Calculated properties

compound & space group & functional & magnetic moment per atom [μB/atom] \\
\hline
LaCo₄Si₄ & No. 87 & DFT (r2SCAN) & 0.00 \\
NaCeNiSe₃ & No. 11 & r2SCAN+rVV10 & 0.37 \\
V₃MnAl₂ & No. 99 & DFT (r2SCAN) & 0.08 \\
TiVMnFe & No. 216 & DFT (r2SCAN) & 0.27 \\
CaLa₂Cu₂O₇ & No. 139 & DFT (r2SCAN) & 0.00 \\
ZnCoI4 & I41/a & r2SCAN+U+rVV10 & 0.00 \\
Mn₂Ti₃Nb(PO₄)₆ & No. 146 & r2SCAN+U & 0.00 \\
La₃PdAg & No. 12 & DFT (r2SCAN) & 0.00 \\
LaY₃Ru & No. 8 & DFT (r2SCAN) & 0.01 \\
K₂PbUSe₄ & No. 10 & r2SCAN+rVV10 & 0.00 \\
Ag2Cr2TiSe6 & P-31m & DFT (r2SCAN) & 0.00 \\
MnSn & No. 191 & DFT (r2SCAN) & 0.00 \\